1. La8Zn2In (space group No. 12): DFT-r2SCAN plasma frequency 2.44 eV, rms Fermi velocity 2.65 ×10⁵ m/s, resistivity times mean free path 23.2 ×10⁻¹⁶ Ω m², lowest plasma frequency 2.23 eV, highest plasma frequency 2.57 eV, resistivity times mean free path along best axis 20.9 ×10⁻¹⁶ Ω m²
2. PaNiAs (space group No. 187): DFT-r2SCAN plasma frequency 0.49 eV, rms Fermi velocity 1.31 ×10⁵ m/s, resistivity times mean free path 290 ×10⁻¹⁶ Ω m², lowest plasma frequency 0.45 eV, highest plasma frequency 0.57 eV, resistivity times mean free path along best axis 230 ×10⁻¹⁶ Ω m²
3. La2Pd4AgZn3 (space group No. 115): DFT-r2SCAN plasma frequency 4.20 eV, rms Fermi velocity 5.41 ×10⁵ m/s, resistivity times mean free path 16.5 ×10⁻¹⁶ Ω m², lowest plasma frequency 4.13 eV, highest plasma frequency 4.32 eV, resistivity times mean free path along best axis 15.4 ×10⁻¹⁶ Ω m²
4. TiNb3Mo4 (space group No. 47): DFT-r2SCAN plasma frequency 6.90 eV, rms Fermi velocity 5.66 ×10⁵ m/s, resistivity times mean free path 6.69 ×10⁻¹⁶ Ω m², lowest plasma frequency 6.06 eV, highest plasma frequency 7.76 eV, resistivity times mean free path along best axis 5.39 ×10⁻¹⁶ Ω m²
5. Sc2MnGeSi (space group No. 12): DFT-r2SCAN plasma frequency 1.27 eV, rms Fermi velocity 1.68 ×10⁵ m/s, resistivity times mean free path 58.5 ×10⁻¹⁶ Ω m², lowest plasma frequency 1.12 eV, highest plasma frequency 1.50 eV, resistivity times mean free path along best axis 41.7 ×10⁻¹⁶ Ω m²
6. Ca6Zn2Ga (space group Immm): DFT-r2SCAN plasma frequency 2.41 eV, rms Fermi velocity 3.53 ×10⁵ m/s, resistivity times mean free path 32.9 ×10⁻¹⁶ Ω m², lowest plasma frequency 2.20 eV, highest plasma frequency 2.67 eV, resistivity times mean free path along best axis 27.0 ×10⁻¹⁶ Ω m²
7. CaBe13 (space group No. 226): DFT-r2SCAN plasma frequency 3.05 eV, rms Fermi velocity 5.70 ×10⁵ m/s, resistivity times mean free path 31.3 ×10⁻¹⁶ Ω m²
8. Ru2GaSn (space group No. 225): DFT-r2SCAN plasma frequency 6.27 eV, rms Fermi velocity 8.87 ×10⁵ m/s, resistivity times mean free path 11.3 ×10⁻¹⁶ Ω m²
9. Cr23C6-type Ni20Al3B6: DFT-r2SCAN plasma frequency 2.91 eV, rms Fermi velocity 2.71 ×10⁵ m/s, resistivity times mean free path 17.0 ×10⁻¹⁶ Ω m²
10. Mg3Ni2Ge (space group Fd-3m): DFT-r2SCAN plasma frequency 4.22 eV, rms Fermi velocity 4.92 ×10⁵ m/s, resistivity times mean free path 14.2 ×10⁻¹⁶ Ω m²
11. DyCuPb (space group P63mc): DFT-r2SCAN plasma frequency 2.02 eV, rms Fermi velocity 5.41 ×10⁵ m/s, resistivity times mean free path 72.9 ×10⁻¹⁶ Ω m², lowest plasma frequency 1.36 eV, highest plasma frequency 2.28 eV, resistivity times mean free path along best axis 59.7 ×10⁻¹⁶ Ω m²
12. ScMnGe (space group No. 62): DFT-r2SCAN plasma frequency 1.45 eV, rms Fermi velocity 1.46 ×10⁵ m/s, resistivity times mean free path 36.9 ×10⁻¹⁶ Ω m², lowest plasma frequency 1.16 eV, highest plasma frequency 1.88 eV, resistivity times mean free path along best axis 23.0 ×10⁻¹⁶ Ω m²
13. SrMg2Zn2Ga2 (space group No. 166): DFT-r2SCAN plasma frequency 4.34 eV, rms Fermi velocity 7.93 ×10⁵ m/s, resistivity times mean free path 21.6 ×10⁻¹⁶ Ω m², lowest plasma frequency 3.01 eV, highest plasma frequency 4.87 eV, resistivity times mean free path along best axis 18.1 ×10⁻¹⁶ Ω m²
14. Fe2IrPd (space group No. 123): DFT-r2SCAN plasma frequency 4.06 eV, rms Fermi velocity 3.58 ×10⁵ m/s, resistivity times mean free path 11.8 ×10⁻¹⁶ Ω m², lowest plasma frequency 3.22 eV, highest plasma frequency 5.36 eV, resistivity times mean free path along best axis 6.37 ×10⁻¹⁶ Ω m²
15. YPdAs2 (space group No. 139): DFT-r2SCAN plasma frequency 4.03 eV, rms Fermi velocity 4.50 ×10⁵ m/s, resistivity times mean free path 15.4 ×10⁻¹⁶ Ω m², lowest plasma frequency 2.60 eV, highest plasma frequency 4.58 eV, resistivity times mean free path along best axis 12.6 ×10⁻¹⁶ Ω m²
16. Ca2Ir3AgSn4 (space group No. 115): DFT-r2SCAN plasma frequency 3.96 eV, rms Fermi velocity 4.93 ×10⁵ m/s, resistivity times mean free path 16.1 ×10⁻¹⁶ Ω m², lowest plasma frequency 2.83 eV, highest plasma frequency 4.41 eV, resistivity times mean free path along best axis 13.2 ×10⁻¹⁶ Ω m²